DFT results

| Compound | Symmetry | System | Method | Remark | Calculated electronic band gap [eV] |
|---|---|---|---|---|---|
| WSi | #198 | - | vdW-DF-C09 | - | 0.00 |
| 3R-TaS2 | R3m | +1% biaxial strain in the (0001) plane | HSE12s | - | 0.00 |
| CuCdSn4O6 | Pm | - | hybrid DFT (HSE06) | doubtful: a missing or small moment may come from starting with too little spin, or none | 0.00 |
| InKTe | #63 | - | MVS | - | 0.59 |
| VCo₂Si₂ | #139 | using the Co₂ZrSi₂ cell parameters | hybrid DFT (HSE06) | - | 0.00 |
| C₂₀H₁₈ | #5 | at a pressure of 3 GPa | DFT (LDA) | - | 2.58 |
| Y₅LaAs₆ | #12 | - | hybrid DFT (HSE06) | - | 0.00 |
| TiMnF₆ | #225 | (111) in-plane biaxial strain of -1.5%, no out-of-plane cell relaxation | DFT (r2SCAN) | - | 1.25 |
| CaSnAs2O8 | C2/m | - | hybrid DFT (HSE06) | - | 4.22 |
| NaLiV2S4 | P-3m1 | on the lattice of NaLiTa2S4 | hybrid DFT (HSE06) | - | 0.52 |
| Ni₃CoGeSi₃ | #146 | - | r²SCAN+rVV10 | - | 0.00 |
| Sn₄CoFe | #97 | - | DFT (r2SCAN) | - | 0.00 |
| HfScN | #187 | at a pressure of 10 GPa | DFT (PBEsol) | - | 0.00 |
| Cd5SSeTe3 | Cm | +4.5% biaxial strain in the (001) plane | PBE0 | - | 1.76 |
| WTi2S2Se4 | P3m1 | -1% biaxial strain in the (0001) plane | rev-vdW-DF2 | - | 0.00 |
| MnGaGe | P4/nmm | +3.6% biaxial strain in the (001) plane, other dimensions held | WC | - | 0.00 |
| Mn3Al | P63/mmc | - | hybrid DFT (HSE06) | not the ground state | 0.00 |
| CdCs₂PH | #11 | - | hybrid DFT (HSE06) | - | 2.27 |
| Ni₄Zr₃Ge₂Si₂ | #71 | (010) biaxial strain, ε = +3% | hybrid DFT (HSE06) | - | 0.00 |
| Zr₅HfC₆ | #12 | - | DFT (PBEsol) | - | 0.00 |
| C₇H₈N₄S | #4 | at a pressure of 2 GPa | RS-DDH | - | 4.34 |
| ordered TaW₀.₈Mo₀.₂ | #123 | under uniaxial strain of +1.5% in the [110] direction | TASK | - | 0.00 |
| ordered AgSnSi₀.₅Ge₀.₅Se₄ | #5 | (010) biaxial strain, ε = -3% | hybrid DFT (HSE06) | - | 0.00 |
| TlOBr | Pmmn | - | rev-vdW-DF2 | - | 0.51 |